Simulation summary

ωB97M-V//ωB97X-D3(BJ) run on gaseous LiI, name: lithium iodide finished: Li 2s contribution to the orbital occupied by the extra electron at the optimized anion geometry = 76 %, portion of the geometry-optimised anion's extra-electron orbital falling outside the shells occupied in the free atoms = 18 %, excess-electron orbital RMS radius (optimised anion) = 3.3 Å